First-principles data

## monoclinic ZrO2 [P21/c], Sc on Zr's site next to interstitial H, charge +1, spin 1/2, about C1 symmetry
PBEsol on HSE06 geometries results
remark: a lower, rearranged state exists
sum of H atomic spin populations: 0.00 electrons
sum of O atomic spin populations: 1.05 electrons
sum of Sc atomic spin populations: -0.01 electrons
sum of Zr atomic spin populations: -0.04 electrons